Calculated properties

Task: estimate the HSE06 hybrid DFT result for Co2PtNi5 in I4/mmm (remark: doubtful: the cell isn't fully relaxed).
Answer: magnetic moment 1.2 μ_B/atom

Q: What does revPBE0 give for VSnHf2O8 in Cmm2?
A: The largest single-site spin moment (m_max) is 0.881 Bohr magnetons.

Q: What does PET-OMat-S+D3(BJ) (machine-learned potential) give for GeH3Cl in Cmc2_1 (pressure: 4.5 GPa)?
A: The V/N is 12 A^3/atom.

Q: What does HSE06 hybrid DFT give for CuAcOTe in P4/nmm?
A: The lowest zone-center optical phonon frequency (negative if imaginary) is 36.35 1/cm.